BaMgZn2Al2 [P-3m1] / r2SCAN / ΔEf: -0.22 eV per atom
Cd3Zn3S5Se [P3m1] / r2SCAN+D3(BJ) (remark: doubtful: it includes the strain energy of another functional's geometry) / ΔEf: -0.88 eV per atom
CaIn3Pd4 [Im-3m] / r2SCAN / ΔEf: -0.62 eV per atom
ScPtGa [P63/mmc] / r2SCAN / ΔEf: -1.15 eV per atom